Computed values

Measurements on LiBO2 (phase not stated) find a density of 2.18 g/cm³ (298 K, monoclinic). According to r2SCAN meta-GGA, lithium metaborate [C2, monoclinic] has a crystal density of 2.59 g/cm^3, an E_hull (compound itself excluded from the hull) of 65 meV atom⁻¹ and an energy of cohesion of 5.86 eV atom⁻¹.